DFT results

CoNi (R-3m) / AM05 / net magnetization 1.12 μ_B/atom; vs experimental value: Co0.5Ni0.5 (alloy, Fm-3m): saturation moment per atom 1.14 μB
rock-salt CaO (Fm-3m), (001) surface, 9.6 Å film / PBE+D3(BJ) / ionization potential 3.61 eV
monoclinic YScN₂ (No. 12), (010) slab, film 8.3 angstroms in thickness / DFT-LDA / electron affinity χ 2.57 eV
rhombohedral ScHgGaO₄ (No. 160), (11-20) slab, film 5.0 angstroms in thickness / GGA-PBEsol / theoretical E_g (direct) 2.564 eV
tetragonal KLaHf₂O₆ (No. 121), (100) slab, film 5.7 angstroms in thickness / GGA-PBE (remark: doubtful: it includes the strain energy of another functional's geometry) / E_surf 1.02 J/m²
CoTi, (110) thin film, thickness ≈ 8 Å, Zr substituted for the outermost Ti / DFT-LDA / near-Fermi-level density of states (DOS, window half-width ≈ 0.2 eV) 0.790 states/eV per atom
monoclinic W₃S₄Se₂ (No. 8) / DFT-LDA / orientationally averaged effective hole mass (harmonic average) 0.683 m₀
body-centered cubic W, (311) slab, film 6.7 angstroms in thickness / GGA-PBE / near-Fermi-level density of states (DOS, window half-width ≈ 0.2 eV) 0.930 states/eV per atom
hexagonal Hf₃Zr (No. 187), (11-20) slab, film 8.0 angstroms in thickness / GGA-PBE / work function φ 3.18 eV
Heusler Ni₂MnSn (No. 225), (110) slab, film 4.2 angstroms in thickness / GGA-PBEsol / E_surf 1.49 J/m²
rhombohedral CdZnSe₂ (No. 160), neutral interstitial cadmium, 28-atom host supercell / r²SCAN / largest displacement of a host atom 2.921 angstrom
AgBiPCl, S substituting for P in a sheet, under +1% of biaxial strain in its plane, 25% S / HSE / theoretical largest spacing between adjacent energy levels near the Fermi level 0.252 eV / theoretical energy of the lowest unoccupied state relative to the highest occupied state 0.123 eV
HfTiNbN3 (Imm2), (010) surface, 6.5 Å film / GGA-PBEsol / work function φ 2.66 eV
tetragonal Si₂CGe (No. 122) / GFN1-xTB (tight binding) / mean atomic volume 16.1 A^3/atom
Cr3Si (Pm-3n) / SCAN / near-Fermi-level density of states (DOS, window half-width ≈ 0.4 eV) 0.635 states/eV per atom
tetragonal Sc₂AsP (No. 123) / DFT-LDA / mean atomic volume 18.5 A^3/atom